Crystal	Space group	Functional	Remark	Result
Ga2CS	I-42d	DFT-LDA	-	hole effective mass (harmonic mean over directions) 0.332 mₑ
CsAgO₂	C2/c	r2SCAN meta-GGA	doubtful	hole effective mass (harmonic mean over directions) 2.857 mₑ
HfTi₂Fe₂OsAl₆	Cm	DFT (PBEsol)	doubtful	hole effective mass (harmonic mean over directions) 0.753 mₑ
BaAs₂Bi	C2/m	r2SCAN meta-GGA	doubtful: the gap is so narrow that the bands may be inverted	hole effective mass (harmonic mean over directions) 0.774 mₑ
MgLa₂HfO₆	R3̄	mBJ	-	hole effective mass (harmonic mean over directions) 1.299 mₑ
Au3TaSe4	P-43m	DFT (PBEsol)	-	hole effective mass (harmonic mean over directions) 0.402 mₑ; G_VRH 17.80 GPa; VRH-averaged elastic modulus E 45.70 GPa; c11 68.47 GPa; c12 18.64 GPa
PbSWO₆	P3	DFT (PBEsol)	doubtful	hole effective mass (harmonic mean over directions) 2.358 mₑ
BeZnS₂	P4̄m2	rSCAN	-	hole effective mass (harmonic mean over directions) 0.462 mₑ